Simulation summary

Within optB88-vdW, In₂Ni₄Ir₂BC [I4/mmm] (remark: doubtful: it includes the strain energy of another functional's geometry) is found to have a formation energy of -0.06 eV/atom.